Simulation summary

Compound	System	Method	Remark	Result
a-InGaZnO<sub>4</sub> (low density, 5.53 g/cc)	Ga atom (bonded to 4 O at 1.84 to 1.88 Å), melt-quench model no. 3, without defects	LAK on r2SCAN geometries	such values missed their lab check; a learned potential made the glass	C_Q (e²qQ/h) of ⁷¹Ga 12.0 MHz
amorphous In-Ga-Zn-O (In:Ga:Zn = 1:4:1)	Ga atom (bonded to 6 O; 2.80 Å from the defect) at interstitial H (charge -1; as a hydroxyl; nearest metals Ga at 2.4 Å, Ga at 2.4 Å, Ga at 2.4 Å, Ga at 2.5 Å and Ga at 2.8 Å)	r²SCAN	such values missed their lab check; a learned potential made the glass; it may ionize in a larger cell; metals trap two of the electrons, and in HSE06 such forms are almost never as stable as charge +1	C_Q (e²qQ/h) of ⁷¹Ga -14.6 MHz; asymmetry parameter of the nuclear quadrupole interaction 0.49
amorphous In-Ga-Zn-O (In:Ga:Zn = 1:3:2)	Ga atom (bonded to 4 O at 1.81 to 1.92 Å), melt-quench model no. 1, without defects	r2SCAN with semicore states	such values missed their lab check; a learned potential made the glass	C_Q (e²qQ/h) of ⁷¹Ga -15.4 MHz
amorphous In-Ga-Zn-O (In:Ga:Zn = 2:3:1)	Ga atom (bonded to 5 O; 3.05 Å from the defect) at interstitial H (charge +1; as a hydroxyl; nearest metals Ga at 2.4 Å, Ga at 2.7 Å, In at 2.7 Å, Zn at 2.8 Å and Ga at 2.9 Å)	HSE06 on r2SCAN geometries	such values missed their lab check; a learned potential made the glass	C_Q (e²qQ/h) of ⁷¹Ga 20.0 MHz
amorphous In-Ga-Zn-O (In:Ga:Zn = 5:1:6)	Ga atom (bonded to 4 O at 1.82 to 1.86 Å), melt-quench model no. 3, without defects	HSE06 on r2SCAN geometries	such values missed their lab check; a learned potential made the glass	C_Q (e²qQ/h) of ⁷¹Ga 12.5 MHz
amorphous In-Ga-Zn oxide (In:Ga:Zn = 2:2:1)	Ga atom (bonded to 4 O at 1.83 to 1.93 Å), defect-free, quenched sample 8	LAK on r2SCAN geometries	such values missed their lab check; a learned potential made the glass	C_Q (e²qQ/h) of ⁷¹Ga 12.2 MHz
amorphous form of Ga<sub>2</sub>O<sub>3</sub>	Ga atom (bonded to 5 O; 3.35 Å from the defect) at an O vacancy holding one H (charge +1; as H on metal; the missing O was bonded to 3 Ga; nearest metals Ga at 1.7 Å, Ga at 2.0 Å, Ga at 2.0 Å, Ga at 2.9 Å and Ga at 3.1 Å)	HSE06 on r2SCAN geometries	such values missed their lab check; a learned potential made the glass	C_Q (e²qQ/h) of ⁷¹Ga 21.5 MHz
amorphous In-Ga-Zn-O (In:Ga:Zn = 1:3:6)	Ga atom (bonded to 4 O; 2.94 Å from the defect) at interstitial H (charge -1; as H on metal; nearest metals Ga at 1.6 Å, In at 2.4 Å, Zn at 2.9 Å, Ga at 2.9 Å and Ga at 3.0 Å)	r²SCAN	such values missed their lab check; a learned potential made the glass; usually not the lowest form at this charge	C_Q (e²qQ/h) of ⁷¹Ga 15.7 MHz; asymmetry parameter of the nuclear quadrupole interaction 0.14
amorphous In-Ga-Zn-O (In:Ga:Zn = 2:1:1)	Ga atom (bonded to 5 O; 2.33 Å from the defect) at an O vacancy (charge +2; the missing O was bonded to 2 Ga and 1 Zn; nearest metals Zn at 2.0 Å, Ga at 2.2 Å, Ga at 2.3 Å, Ga at 2.5 Å and Ga at 3.3 Å)	r²SCAN	such values missed their lab check; a learned potential made the glass	C_Q (e²qQ/h) of ⁷¹Ga -15.3 MHz; asymmetry parameter of the nuclear quadrupole interaction 0.46
amorphous Ga-Zn oxide (Ga:Zn = 2:1)	Ga atom (bonded to 4 O and 1 H; to 4 O without the defect; 1.87 Å from the defect) at an O vacancy holding two H (charge 0; as two H on metals; the missing O was bonded to 3 Ga; nearest metals Ga at 1.6 Å, Ga at 2.2 Å, Ga at 3.1 Å, Zn at 3.2 Å and Ga at 3.3 Å)	r²SCAN	such values missed their lab check; a learned potential made the glass; the sign means little, as η is near 1	C_Q (e²qQ/h) of ⁷¹Ga -26.4 MHz; asymmetry parameter of the nuclear quadrupole interaction 0.92
amorphous In-Ga-Zn-O (In:Ga:Zn = 1:2:1)	Ga atom (bonded to 5 O at 1.85 to 2.04 Å) (the higher in coupling of 2 such), melt-quench model no. 2, without defects	HSE06 on r2SCAN geometries	such values missed their lab check; a learned potential made the glass	C_Q (e²qQ/h) of ⁷¹Ga 13.7 MHz
amorphous GaZnO_x (Ga/Zn = 1/2)	Ga atom (with a share of the trapped electrons; neighbours O at 1.88, 1.89 and 1.90 Å; nearest metal Ga at 2.56 Å; 1.6 Å from the defect) at an O vacancy (charge 0; the missing O was bonded to 2 Ga and 1 Zn; nearest metals Ga at 1.6 Å, Ga at 1.6 Å, Zn at 2.9 Å, Zn at 3.4 Å and Zn at 3.4 Å)	HSE06 on r2SCAN geometries	such values missed their lab check; a learned potential made the glass; includes a lasting rearrangement of the glass	C_Q (e²qQ/h) of ⁷¹Ga -13.9 MHz; asymmetry parameter of the nuclear quadrupole interaction 0.74